First-principles data

AlGeP (P3m1) by GW (G0W0 from r2SCAN) => calculated electronic band gap 1.51 eV
Ca3SeF3 (R-3) by HSE06 => calculated electronic band gap 1.59 eV
Ca4UN4 (C2/m) by HSE06 => calculated electronic band gap 1.18 eV
CaZnO2 (P3121) by HSE06 => calculated electronic band gap 4.05 eV
Ce4B2N5 (C2/m) by HSE06 => calculated electronic band gap 0.00 eV
NbMnAu2 (P4/mmm) by r2SCAN => calculated electronic band gap 0.00 eV
Ce2(SeO3)3 (Pnma) by HSE06 => calculated electronic band gap 3.87 eV
RbAg3Zn4F12 (Im-3) by r2SCAN => calculated electronic band gap 2.29 eV
Co(AsF3)2(AsF6)2 (P21/c) by HSE06 => calculated electronic band gap 5.30 eV
NbH10C4OS2Cl3 (P1) by HSE06 => calculated electronic band gap 3.16 eV
SrCaAgGe (F-43m) by r2SCAN => calculated electronic band gap 0.00 eV
Pr(HPO3)(H2PO2)·2H2O (P212121) by HSE06 (remark: 4f levels left out) => calculated electronic band gap 7.15 eV
Rb2PdF6 (Fm-3m) by HSE06 => calculated electronic band gap 4.61 eV
FePt2Cu (P4/mmm) by r2SCAN => calculated electronic band gap 0.00 eV
C19H15NO3S (P-1) by HSE06 => calculated electronic band gap 2.43 eV
La8CoNiRh2 (Cmmm) by r2SCAN => calculated electronic band gap 0.00 eV